compound, symmetry, method, result
tetragonal ReCs2Br5F, I4mm, r2SCAN+rVV10 shifted to the HSE06 gap, direct absorption onset at α = 1 μm⁻¹ 3.21 eV; theoretical absorption onset relative to the band gap 0.35 eV; direct absorption onset at α = 10 μm⁻¹ 3.25 eV; absorption coefficient at 589 nm from direct transitions 0.00 per μm; ideal PCE at 0.5 μm absorber thickness (direct transitions only) 2.0 %
orthorhombic CaNaBr2Cl, Cmcm, r2SCAN+rVV10, formation energy -2.2 eV atom⁻¹
monoclinic NpCsBS4, P21/m, r2SCAN, electron effective mass 8.30 m0
orthorhombic VAlF5, Immm, r2SCAN+U, μ_0M 0.42 T